{"compound": "ScWP2", "space_group": "No. 186", "method": "r²SCAN+rVV10", "magnetic moment per atom [μB/atom]": 0.00}
{"compound": "Mn3Co4Ga", "space_group": "No. 139", "method": "r²SCAN", "magnetic moment per atom [μB/atom]": 1.52}
{"compound": "YCuS2", "space_group": "P21/c", "method": "r²SCAN+rVV10", "magnetic moment per atom [μB/atom]": 0.00}
{"compound": "W3SiN6", "space_group": "P63/mcm", "method": "r²SCAN", "magnetic moment per atom [μB/atom]": 0.00}
{"compound": "Pd5Si2F2", "space_group": "No. 1", "method": "r²SCAN", "magnetic moment per atom [μB/atom]": 0.00}
{"compound": "Ba2SrFeN3", "space_group": "P-3", "method": "r²SCAN", "magnetic moment per atom [μB/atom]": 0.00}
{"compound": "Zr3MoN5", "space_group": "No. 63", "method": "r²SCAN", "magnetic moment per atom [μB/atom]": 0.00}
{"compound": "LiTaWN4", "space_group": "No. 31", "method": "r²SCAN", "magnetic moment per atom [μB/atom]": 0.00}
{"compound": "CaY2HfSe6", "space_group": "No. 166", "method": "r²SCAN", "magnetic moment per atom [μB/atom]": 0.00}
{"compound": "Ba3SrCu2Se4", "space_group": "No. 121", "method": "r²SCAN", "magnetic moment per atom [μB/atom]": 0.03}
{"compound": "PbHfF8", "space_group": "No. 119", "method": "r²SCAN", "magnetic moment per atom [μB/atom]": 0.00}
{"compound": "BiSnCl5", "space_group": "No. 9", "method": "r²SCAN+rVV10", "magnetic moment per atom [μB/atom]": 0.00}
{"compound": "BeF2", "space_group": "No. 136", "method": "r²SCAN0", "magnetic moment per atom [μB/atom]": 0.00}
{"compound": "ZnTiN2", "space_group": "R-3m", "method": "r²SCAN", "magnetic moment per atom [μB/atom]": 0.00}
{"compound": "Cs2SiF6", "space_group": "Fm-3m", "method": "r²SCAN", "magnetic moment per atom [μB/atom]": 0.00}
{"compound": "MnAu4", "space_group": "No. 87", "method": "r²SCAN", "magnetic moment per atom [μB/atom]": 0.87, "expt.": "saturation moment per atom 0.83 μB (macroscopic magnetization)"}